Relaxed structures from a DFT study of these cases:
- an O vacancy with added H and F near the interface of amorphous SiO2 on amorphous InGaZnO4
- an O vacancy near the interface of amorphous SiO2 on amorphous InGaZnO4

They can include metastable forms and reference structures, such as a clean host or a free molecule. Learned potentials proposed many of the starting structures, and made any amorphous part.

A periodic cell (FGa20HIn20O149Si35Zn20, charge +2), relaxed in r2SCAN:
246
Lattice="11 0 0 0 11 0 0 0 26.3236" pbc="T T T"
Si 9.319 10.083 0.135
O 4.747 10.27 0.098
O 7.628 9.972 0.216
O 6.739 1.891 0.392
O 9.785 0.549 0.474
O 1.56 7.473 0.503
Zn 8.852 2.145 0.587
O 4.664 3.74 0.568
Zn 0.466 5.789 0.583
Ga 6.279 0.165 0.729
O 2.173 2.506 0.74
O 2.082 10.414 0.807
In 5.418 5.789 0.903
O 9.559 6.017 0.999
O 6.644 7.465 1.162
O 10.009 9.036 1.194
In 8.632 7.565 1.892
Ga 0.921 8.735 1.869
Zn 3.018 3.887 1.966
In 1.876 1.004 2.183
O 9.076 3.233 2.169
O 1.084 4.743 2.199
O 6.038 10.826 2.498
Zn 4.598 9.409 2.645
O 4.312 5.421 2.666
O 2.711 8.472 2.81
Ga 10.712 3.625 2.854
O 10.981 7.486 3.077
O 0.72 10.262 3.142
O 6.022 2.872 3.176
O 3.489 10.957 3.32
O 0.494 2.051 3.377
Zn 7.869 2.487 3.426
O 3.165 2.571 3.452
Zn 3.676 7.012 3.711
O 8.168 8.569 3.665
Ga 5.566 4.542 3.773
Zn 7.4 10.31 3.831
O 7.026 5.665 3.891
Zn 0.82 5.924 3.882
In 5.012 1.246 3.988
Ga 2.242 9.842 4.125
O 8.555 0.847 4.218
O 5.134 8.263 4.219
O 10.377 4.538 4.497
In 10.634 0.622 4.652
Zn 6.841 7.446 4.822
In 9.978 8.197 4.761
O 2.433 6.157 4.936
Ga 2.516 2.228 5.147
In 8.422 4.96 5.322
O 6.175 10.947 5.27
O 1.724 0.583 5.425
O 4.789 4.623 5.448
O 7.296 3.199 5.612
O 2.645 9.035 5.686
O 8.615 6.97 5.846
O 10.512 9.866 5.77
O 4.218 1.914 5.918
Zn 5.03 9.374 5.903
O 0.22 7.014 6.079
In 7.885 1.226 6.32
O 10.071 1.861 6.323
O 1.845 3.577 6.296
Zn 10.833 3.655 6.309
Ga 3.159 4.981 6.255
Ga 1.932 7.532 6.475
Ga 5.647 3.53 6.717
O 6.2 7.989 6.87
In 1.979 10.492 7.249
O 9.416 4.787 7.287
O 3.194 6.457 7.396
Ga 9.991 6.645 7.447
O 4.227 10.158 7.529
Ga 4.498 0.981 7.614
O 6.126 1.866 7.583
Zn 9.97 9.857 7.622
O 8.087 10.535 7.562
O 6.481 4.922 7.765
O 3.971 3.944 7.888
Ga 7.492 8.796 7.909
Zn 5.279 6.624 7.969
O 1.58 8.6 8.135
O 2.737 1.281 8.269
Zn 10.338 1.665 8.327
O 9.21 8.124 8.28
Ga 2.368 3.084 8.412
O 8.472 2.252 8.499
O 0.285 10.981 8.47
Ga 7.937 4.058 8.587
O 0.402 6.15 8.703
O 0.534 3.237 8.786
Ga 6.832 1.462 9.347
In 2.266 7.008 9.388
O 4.39 7.612 9.472
O 5.056 0.693 9.602
Ga 10.771 4.717 9.615
O 6.851 9.021 9.642
In 4.777 9.608 9.682
Zn 4.856 4.215 9.797
O 8.933 4.912 9.91
Zn 0.861 9.65 9.945
O 6.577 3.238 10.023
O 3.106 3.108 10.237
O 3.37 5.631 10.61
O 2.782 10.094 10.573
In 3.096 1.116 10.676
O 6.201 5.897 10.708
O 7.579 0.677 10.863
In 8.354 9.668 10.901
O 10.313 10.367 10.941
O 1.347 8.044 11.091
Ga 7.948 5.856 11.195
O 0.428 4.992 11.338
Ga 4.723 6.787 11.275
Zn 2.26 4.28 11.524
O 9.727 2.456 11.618
O 8.994 7.277 11.704
In 7.657 2.554 11.821
Ga 10.633 0.889 11.943
O 4.745 8.553 12.013
O 1.33 1.619 12.084
In 0.163 6.934 12.387
O 3.841 0.747 12.578
Zn 10.198 4.016 12.551
O 7.864 4.567 12.572
In 2.702 9.046 12.632
O 7.601 9.486 12.848
O 5.778 2.598 12.87
O 4.511 5.78 13.075
O 2.156 6.899 13.389
O 9.973 0.103 13.543
O 2.431 4.168 13.478
Ga 5.764 9.181 13.511
Si 4.994 1.316 13.569
Zn 8.533 7.913 13.552
In 6.054 4.496 13.66
O 10.276 5.506 13.747
O 6.019 0.095 13.837
Zn 7.972 0.159 13.849
O 10.426 8.422 13.758
O 1.41 10.21 13.805
In 2.278 1.926 13.908
Si 3.064 5.649 13.892
O 8.202 2.082 14.143
Si 10.882 9.903 14.228
F 10.776 2.711 14.318
O 6.625 7.666 14.315
O 4.08 9.239 14.492
O 4.143 1.89 14.803
Si 9.342 2.554 15.151
Si 9.752 5.501 15.275
O 6.376 5.229 15.477
O 3.391 5.683 15.479
O 8.617 6.663 15.466
O 9.104 4.059 15.649
Si 6.953 6.707 15.599
O 10.442 10.049 15.803
O 1.796 2.001 16.097
Si 4.027 9.68 16.061
O 0.025 5.741 16.206
O 9.745 1.56 16.337
H 1.601 2.888 16.441
O 5.395 10.467 16.376
O 2.74 10.61 16.428
O 7.92 10.763 16.48
Si 9.521 10.99 16.736
O 4.415 3.733 16.937
Si 3.575 5.101 16.979
O 6.495 7.39 16.973
O 4.045 8.429 17.075
Si 6.521 0.158 17.265
Si 2.435 0.952 17.263
O 6.268 1.765 17.288
O 2.059 4.77 17.533
Si 0.602 5.501 17.684
Si 4.973 2.559 17.887
Si 5.134 7.516 17.858
O 3.744 1.498 18.011
O 4.363 6.097 17.981
O 1.268 0.827 18.342
O 0.723 6.977 18.314
O 9.895 10.737 18.272
O 10.601 4.545 18.522
O 6.512 10.602 18.78
Si 10.882 0.673 19.163
O 10.085 2.069 19.313
O 5.391 3.159 19.329
O 5.687 8.131 19.256
O 2.686 8.12 19.661
Si 10.352 3.579 19.805
Si 1.258 7.37 19.778
Si 5.888 9.623 19.911
O 3.146 3.926 20.397
O 4.377 10.014 20.365
O 0.244 8.373 20.536
O 0.217 0.012 20.576
Si 4.737 3.854 20.631
O 1.442 5.995 20.587
O 0.684 3.496 20.693
O 9.134 4.129 20.73
O 5.219 5.39 20.84
Si 3.389 8.865 20.928
Si 1.833 4.524 21.103
O 6.763 9.711 21.253
Si 0.64 9.695 21.406
O 2.222 9.621 21.747
O 4.113 7.703 21.808
O 5.043 2.995 21.959
Si 5.039 6.404 22.091
Si 8.858 3.953 22.321
O 6.526 6.91 22.412
O 7.589 3.002 22.559
O 1.989 4.65 22.692
O 6.109 0.804 22.832
O 10.886 9.737 22.806
Si 6.795 10.338 22.773
O 8.926 8.009 22.868
Si 6.145 2.401 22.979
O 10.21 3.411 23.013
O 8.57 5.383 23.088
O 8.38 10.582 23.072
O 4.413 5.544 23.342
Si 7.875 6.862 23.254
Si 9.454 9.442 23.444
O 6.132 9.354 23.847
Si 2.962 5.037 23.908
O 5.771 2.852 24.496
Si 10.606 3.418 24.591
O 2.38 6.334 24.701
O 0.77 2.326 24.831
O 3.002 3.685 24.814
O 7.583 6.918 24.857
O 9.674 9.408 25.032
O 2.845 9.074 25.07
O 3.022 0.91 25.15
O 10.938 4.907 25.189
O 9.161 3.149 25.321
Si 2.275 2.356 25.444
In 8.729 5.248 25.632
Si 2.763 7.56 25.694
In 6.197 8.449 25.652
Si 3.152 10.454 25.905
Si 5.957 3.2 26.067
O 4.317 7.268 26.177
O 6.888 4.539 26.279

A periodic cell (FGa20HIn20O149Si35Zn20, charge +2), relaxed in r2SCAN:
246
Lattice="11 0 0 0 11 0 0 0 26.3236" pbc="T T T"
Si 9.346 10.114 0.114
O 4.746 10.277 0.124
O 7.651 9.99 0.173
O 6.735 1.905 0.387
O 9.787 0.57 0.527
O 1.575 7.464 0.507
Zn 8.843 2.163 0.618
O 4.665 3.758 0.586
Zn 0.477 5.785 0.59
Ga 6.297 0.172 0.724
O 2.168 2.5 0.744
O 2.073 10.408 0.81
In 5.434 5.803 0.936
O 9.572 6.013 1.015
O 10.031 9.031 1.141
O 6.667 7.478 1.171
In 8.665 7.582 1.893
Ga 0.937 8.745 1.862
Zn 3.021 3.888 1.971
In 1.871 1.006 2.19
O 9.067 3.251 2.194
O 1.089 4.744 2.206
O 6.061 10.83 2.491
Zn 4.61 9.417 2.638
O 4.314 5.428 2.68
O 2.713 8.476 2.811
Ga 10.711 3.632 2.868
O 10.976 7.499 3.069
O 0.723 10.266 3.143
O 6.023 2.875 3.177
O 3.497 10.958 3.311
O 0.491 2.056 3.382
Zn 7.871 2.495 3.46
O 3.166 2.57 3.453
Zn 3.678 7.022 3.721
O 8.183 8.578 3.664
Ga 5.566 4.541 3.783
Zn 7.406 10.314 3.839
O 7.026 5.665 3.898
Zn 0.82 5.936 3.885
In 5.016 1.246 3.987
Ga 2.249 9.849 4.128
O 8.562 0.848 4.233
O 5.142 8.27 4.209
O 10.38 4.55 4.507
In 10.64 0.625 4.661
Zn 6.846 7.451 4.817
In 9.986 8.203 4.768
O 2.434 6.162 4.939
Ga 2.524 2.232 5.152
In 8.421 4.966 5.333
O 6.172 10.947 5.267
O 1.739 0.582 5.419
O 4.789 4.624 5.455
O 7.3 3.196 5.609
O 2.658 9.035 5.685
O 8.619 6.979 5.849
O 10.544 9.864 5.777
O 4.228 1.919 5.92
Zn 5.029 9.374 5.902
O 0.225 7.016 6.082
In 7.894 1.229 6.333
O 10.083 1.865 6.33
O 1.848 3.58 6.293
Zn 10.84 3.659 6.316
Ga 3.158 4.982 6.26
Ga 1.939 7.535 6.478
Ga 5.643 3.524 6.72
O 6.199 7.981 6.862
In 1.982 10.492 7.249
O 9.418 4.789 7.293
O 3.196 6.457 7.4
Ga 9.999 6.645 7.453
O 4.232 10.158 7.532
O 8.101 10.519 7.539
Ga 4.498 0.98 7.622
O 6.128 1.86 7.589
Zn 9.981 9.851 7.625
O 6.489 4.916 7.759
O 3.973 3.943 7.891
Ga 7.495 8.788 7.893
Zn 5.288 6.621 7.979
O 1.586 8.6 8.136
O 2.738 1.277 8.266
Zn 10.345 1.662 8.334
O 9.213 8.121 8.286
Ga 2.377 3.077 8.425
O 8.472 2.241 8.496
O 0.291 10.978 8.474
Ga 7.939 4.051 8.59
O 0.406 6.146 8.706
O 0.54 3.236 8.785
Ga 6.825 1.461 9.358
In 2.272 7.005 9.391
O 4.392 7.614 9.474
O 5.051 0.695 9.615
Ga 10.775 4.713 9.617
O 6.849 9.03 9.621
In 4.774 9.609 9.682
Zn 4.862 4.217 9.799
O 8.939 4.883 9.922
O 6.581 3.24 10.022
Zn 0.871 9.646 9.951
O 3.121 3.1 10.24
O 3.389 5.627 10.609
O 2.788 10.09 10.588
In 3.095 1.113 10.716
O 6.212 5.907 10.675
O 7.581 0.676 10.871
In 8.363 9.664 10.87
O 10.319 10.363 10.938
O 1.345 8.029 11.086
Ga 7.946 5.833 11.204
O 0.444 4.983 11.335
Ga 4.738 6.782 11.278
Zn 2.278 4.284 11.516
O 9.726 2.438 11.625
O 9.005 7.247 11.695
In 7.659 2.564 11.821
Ga 10.657 0.88 11.95
O 4.743 8.54 12.024
O 1.343 1.627 12.082
In 0.162 6.919 12.389
O 3.824 0.757 12.629
Zn 10.243 3.985 12.551
O 7.835 4.561 12.591
In 2.7 9.019 12.641
O 7.588 9.458 12.801
O 5.782 2.576 12.867
O 4.535 5.787 13.093
O 2.163 6.899 13.387
O 9.974 0.078 13.536
O 2.459 4.187 13.461
Zn 8.52 7.893 13.526
Ga 5.761 9.16 13.521
Si 5.008 1.301 13.601
Zn 7.972 0.144 13.748
In 6.039 4.455 13.708
O 10.288 5.474 13.748
O 6.023 0.061 13.838
O 10.398 8.387 13.763
O 1.395 10.135 13.809
In 2.3 2.007 13.922
Si 3.081 5.66 13.902
O 8.171 2.039 14.173
Si 10.867 9.867 14.224
F 10.719 2.68 14.283
O 6.656 7.674 14.34
O 4.083 9.2 14.519
O 4.215 1.895 14.852
Si 9.328 2.526 15.152
Si 9.766 5.461 15.276
O 6.375 5.237 15.501
O 3.382 5.695 15.496
O 8.643 6.631 15.479
Si 6.987 6.702 15.615
O 9.093 4.029 15.654
O 10.393 10.015 15.798
O 1.733 1.938 15.881
Si 4.023 9.626 16.09
O 0.042 5.675 16.211
O 9.738 1.536 16.362
O 5.364 10.461 16.396
O 2.715 10.513 16.506
O 7.889 10.744 16.561
Si 9.486 10.954 16.734
O 4.406 3.74 16.926
Si 2.483 1.039 16.955
Si 3.581 5.117 16.997
O 6.558 7.4 16.994
O 4.08 8.379 17.103
Si 6.476 0.151 17.302
O 6.229 1.756 17.317
H 0.577 1.812 17.407
O 2.103 4.881 17.643
Si 0.593 5.457 17.699
O 3.662 1.507 17.938
Si 4.92 2.555 17.873
Si 5.193 7.486 17.875
O 1.05 1.216 18.041
O 4.452 6.06 17.991
O 9.926 10.713 18.272
O 0.556 6.93 18.365
O 10.628 4.42 18.508
O 6.436 10.608 18.822
Si 10.845 0.692 19.156
O 5.301 3.114 19.341
O 5.711 8.106 19.284
O 10.005 2.021 19.448
O 2.593 8.02 19.69
Si 1.128 7.335 19.806
Si 10.349 3.561 19.854
Si 5.83 9.604 19.937
O 0.585 0 20.365
O 3.136 4.085 20.416
O 4.293 9.928 20.36
O 0.153 8.406 20.528
Si 4.715 3.866 20.641
O 0.699 3.444 20.717
O 1.24 5.987 20.675
O 9.142 4.162 20.752
O 5.34 5.346 20.87
Si 3.344 8.753 20.936
Si 1.785 4.546 21.143
O 6.685 9.728 21.288
Si 0.666 9.704 21.36
O 4.112 7.611 21.787
O 2.193 9.469 21.825
O 4.967 2.984 21.967
Si 5.085 6.36 22.109
Si 8.831 3.979 22.339
O 7.529 3.06 22.548
O 6.538 6.939 22.465
O 10.769 9.97 22.64
O 1.968 4.644 22.729
O 6.046 0.832 22.849
Si 6.711 10.358 22.804
O 8.949 8.071 22.874
Si 6.093 2.429 22.984
O 10.17 3.398 23.028
O 8.593 5.422 23.097
O 8.287 10.622 23.111
O 4.431 5.499 23.343
Si 7.912 6.907 23.273
Si 9.433 9.539 23.41
Si 2.974 5.02 23.923
O 6.048 9.373 23.874
O 5.746 2.879 24.504
Si 10.596 3.417 24.601
O 2.412 6.327 24.711
O 0.763 2.325 24.829
O 3.006 3.669 24.826
O 7.642 6.97 24.878
O 9.76 9.532 24.98
O 2.856 9.068 25.08
O 3.013 0.9 25.155
O 10.939 4.907 25.189
O 9.156 3.156 25.343
Si 2.267 2.346 25.45
In 8.735 5.258 25.651
Si 2.781 7.554 25.706
In 6.201 8.455 25.667
Si 3.154 10.449 25.917
Si 5.949 3.218 26.075
O 4.334 7.271 26.195
O 6.881 4.56 26.271

A periodic cell (FGa20HIn20O149Si35Zn20, charge +2), relaxed in r2SCAN:
246
Lattice="11 0 0 0 11 0 0 0 26.3236" pbc="T T T"
Si 9.351 10.109 0.118
O 4.757 10.28 0.099
O 7.657 9.991 0.19
O 6.747 1.907 0.398
O 9.805 0.564 0.523
O 1.567 7.472 0.498
Zn 8.862 2.158 0.582
O 4.674 3.755 0.574
Zn 0.467 5.789 0.579
Ga 6.301 0.174 0.721
O 2.172 2.506 0.734
O 2.089 10.413 0.804
In 5.43 5.809 0.912
O 9.557 6.028 0.988
O 6.629 7.505 1.181
O 10.026 9.035 1.164
In 8.633 7.587 1.867
Ga 0.928 8.735 1.857
Zn 3.027 3.884 1.953
In 1.873 1.003 2.175
O 9.085 3.237 2.173
O 1.087 4.741 2.197
O 6.053 10.829 2.49
Zn 4.612 9.407 2.63
O 4.315 5.421 2.668
O 2.718 8.471 2.803
Ga 10.722 3.619 2.856
O 10.986 7.491 3.069
O 0.723 10.26 3.14
O 6.032 2.865 3.191
O 3.496 10.955 3.312
O 0.505 2.049 3.39
Zn 7.875 2.46 3.402
O 3.178 2.572 3.449
Zn 3.681 7.013 3.707
O 8.176 8.567 3.659
Ga 5.557 4.533 3.777
Zn 7.4 10.303 3.831
O 7.019 5.653 3.889
Zn 0.821 5.925 3.87
In 5.013 1.239 3.988
Ga 2.251 9.838 4.115
O 8.556 0.841 4.224
O 5.139 8.266 4.215
O 10.38 4.53 4.5
In 10.635 0.614 4.656
Zn 6.843 7.439 4.809
In 9.981 8.196 4.754
O 2.432 6.158 4.927
Ga 2.518 2.224 5.138
In 8.42 4.938 5.299
O 6.174 10.941 5.271
O 1.729 0.58 5.421
O 4.787 4.621 5.456
O 7.281 3.19 5.652
O 2.654 9.036 5.682
O 8.62 6.951 5.831
O 10.526 9.857 5.781
O 4.222 1.912 5.927
Zn 5.026 9.368 5.907
O 0.22 7.012 6.072
Ga 3.147 4.971 6.246
In 7.869 1.211 6.329
O 10.06 1.846 6.332
O 1.837 3.569 6.281
Zn 10.829 3.637 6.307
Ga 1.933 7.529 6.458
Ga 5.624 3.502 6.723
O 6.199 7.97 6.86
In 1.965 10.488 7.24
O 9.399 4.771 7.279
O 3.187 6.449 7.383
Ga 9.977 6.634 7.424
O 4.228 10.151 7.542
Ga 4.479 0.972 7.636
O 6.108 1.841 7.622
Zn 9.972 9.837 7.636
O 8.089 10.514 7.555
O 6.443 4.879 7.816
O 3.946 3.929 7.885
Ga 7.484 8.783 7.902
Zn 5.271 6.613 7.957
O 1.58 8.602 8.133
O 2.72 1.263 8.276
Zn 10.322 1.645 8.33
O 9.198 8.103 8.273
Ga 2.352 3.064 8.416
O 8.451 2.236 8.517
O 0.284 10.969 8.487
Ga 7.944 4.042 8.566
O 0.39 6.139 8.684
O 0.514 3.23 8.763
Ga 6.813 1.451 9.386
In 2.254 6.995 9.357
O 4.373 7.607 9.448
Ga 10.756 4.709 9.592
O 6.827 8.993 9.633
O 5.016 0.687 9.66
In 4.761 9.601 9.693
Zn 4.851 4.189 9.777
O 8.919 4.908 9.892
Zn 0.868 9.649 9.973
O 6.529 3.191 10.106
O 3.09 3.101 10.234
O 3.352 5.628 10.589
In 3.064 1.119 10.73
O 6.187 5.878 10.678
O 2.808 10.093 10.677
O 7.538 0.631 10.893
In 8.309 9.609 10.921
O 10.249 10.313 10.895
O 1.352 8.013 11.073
Ga 7.926 5.847 11.165
Ga 4.714 6.771 11.231
O 0.384 4.965 11.328
Zn 2.236 4.3 11.485
O 9.579 2.443 11.619
O 8.967 7.272 11.681
Ga 10.491 0.868 11.854
O 1.185 1.602 11.889
In 7.52 2.489 11.924
O 4.772 8.522 11.974
In 0.156 6.912 12.363
Zn 10.034 4.054 12.485
O 7.849 4.561 12.561
In 2.71 8.934 12.655
O 3.632 1.145 12.789
O 7.63 9.456 12.91
O 5.726 2.676 13.139
O 4.506 5.799 13.064
O 2.437 4.168 13.435
O 2.146 6.875 13.403
O 9.971 0.084 13.514
Ga 5.816 9.092 13.471
O 5.93 0.077 13.617
Zn 8.585 7.867 13.569
Si 4.949 1.348 13.713
In 6.094 4.636 13.718
O 10.26 5.514 13.73
O 10.45 8.407 13.733
O 1.429 10.176 13.715
In 1.932 2.032 13.765
Zn 7.933 0.107 13.943
Si 3.071 5.63 13.898
O 8.162 2.02 14.201
F 10.703 2.728 14.198
Si 10.913 9.898 14.184
O 6.718 7.562 14.307
O 4.207 9.048 14.477
Si 9.338 2.543 15.143
O 4.347 1.607 15.184
Si 9.827 5.474 15.288
O 3.443 5.628 15.474
O 9.114 4.051 15.62
O 6.482 5.225 15.568
O 8.735 6.663 15.556
Si 7.077 6.699 15.661
O 1.882 1.942 15.78
O 10.528 10.047 15.771
Si 4.193 9.559 16.029
O 0.146 5.615 16.171
O 2.959 10.567 16.237
Si 3.195 1.168 16.31
O 9.842 1.573 16.304
O 5.587 10.359 16.284
O 8.034 10.763 16.438
Si 9.638 0.001 16.715
O 4.563 3.746 16.92
Si 3.659 5.079 16.995
O 6.618 7.434 17.004
O 4.161 8.396 17.126
Si 6.63 0.108 17.251
O 6.393 1.721 17.328
H 0.971 1.869 17.532
O 2.179 4.827 17.626
Si 0.673 5.434 17.685
O 3.842 1.488 17.76
Si 5.076 2.543 17.876
Si 5.255 7.479 17.899
O 4.507 6.057 17.972
O 1.133 1.363 18.339
O 0.679 6.929 18.297
O 9.97 10.806 18.262
O 10.647 4.471 18.497
O 6.574 10.517 18.747
Si 10.853 0.841 19.174
O 5.782 8.066 19.314
O 5.372 3.097 19.359
O 9.866 2.096 19.5
O 2.687 8.054 19.631
Si 1.226 7.363 19.746
Si 10.317 3.611 19.842
Si 5.931 9.587 19.914
O 4.402 9.956 20.312
O 3.141 3.993 20.403
O 0.373 0.081 20.48
O 0.238 8.428 20.455
Si 4.723 3.846 20.64
O 1.362 6.01 20.611
O 0.666 3.494 20.708
O 9.154 4.294 20.761
O 5.281 5.358 20.847
Si 3.398 8.821 20.88
Si 1.804 4.542 21.104
Si 0.673 9.741 21.322
O 6.782 9.744 21.263
O 2.242 9.585 21.706
O 4.127 7.671 21.776
O 4.998 2.99 21.977
Si 5.063 6.388 22.081
Si 8.851 4.022 22.331
O 6.538 6.922 22.429
O 7.561 3.085 22.525
O 1.978 4.658 22.696
O 10.876 9.809 22.702
O 6.129 0.841 22.839
Si 6.805 10.372 22.78
O 8.938 8.053 22.888
Si 6.141 2.438 22.975
O 10.188 3.43 23.014
O 8.384 10.625 23.086
O 8.582 5.426 23.163
O 4.421 5.536 23.331
Si 7.881 6.914 23.283
Si 9.486 9.5 23.416
O 6.132 9.386 23.847
Si 2.968 5.037 23.898
O 5.788 2.882 24.5
Si 10.606 3.424 24.584
O 2.395 6.334 24.7
O 0.77 2.329 24.819
O 3.008 3.685 24.81
O 7.587 6.975 24.885
O 9.757 9.497 25
O 3.023 0.912 25.148
O 2.855 9.076 25.068
O 10.946 4.907 25.191
O 9.162 3.156 25.32
Si 2.275 2.359 25.434
In 8.734 5.262 25.613
Si 2.77 7.56 25.69
In 6.185 8.475 25.651
Si 3.159 10.457 25.901
Si 5.967 3.22 26.071
O 4.323 7.276 26.18
O 6.897 4.56 26.29
